Computed values

At the rSCAN level, ordered In<sub>0.5</sub>Ga<sub>0.5</sub>As in P4/mmm, #123 (remark: doubtful: it includes the strain energy of another functional's geometry) shows an energy relative to the composition-weighted average of InAs and GaAs in their Fm-3m forms of 41.18 meV/atom. At the GFN1-xTB (tight binding) level, ordered In<sub>0.25</sub>Ga<sub>0.75</sub>As in Pm-3m, #221 (remark: doubtful: the cell and its end members may not have kept one structure) shows an energy relative to the composition-weighted average of InAs and GaAs in their Fm-3m forms of -150.2 meV/atom.